DFT results

Within PET-OMAD-S (machine-learned potential), Ag2HgGeS4 (I-42m) is found to have a frequency of the lowest Γ-point optical mode (negative values denote imaginary frequencies) of 31.91 1/cm, an average lattice thermal conductivity at room temperature of 0.766 W/(m·K), a lattice thermal conductivity perpendicular to the c axis at room temperature of 0.800 W/(m·K), a κ_ph ∥ c at room temperature of 0.699 W/(m·K) and an average κ_L at room temperature (isotopically pure) of 0.769 W/(m·K).
Within PET-MAD-S 1.6 (machine-learned potential), RbCd5 (P6/mmm) is found to have a frequency of the lowest Γ-point optical mode (negative values denote imaginary frequencies) of 57.45 1/cm.
Within DFT (r2SCAN), Ir2NiAu2 (R-3m) (same cell size and shape as Ir2Cu2Ni) is found to have a DOS within ~0.2 eV of E_F of 0.778 states/eV per atom.
Ba2AuO2Cl (R-3m) was studied in DFT-PBEsol, where its bulk modulus B_0 equals 47 GPa.